At the DFT (PBE) level, tetragonal NdTl [P4/mmm] shows a density of 9.73 g/cm³, an energy above competing phases of 2 meV/atom and a states at Fermi level of 0.70 per eV per atom.

According to r2SCAN meta-GGA, Be2(BO3)Br [C2] has a net moment of 0.00 μB per atom.

According to r2SCAN meta-GGA, trigonal Sr3Zn2Ga4 [P-3m1] has an energy of formation of -0.47 eV per atom.

According to r2SCAN meta-GGA, Cu8In2S9 [P-3m1] has a density of 4.77 g/cm³, an energy above competing phases of 49 meV/atom, a cohesive energy of 3.68 eV/atom and a states at Fermi level of 0.52 per eV per atom.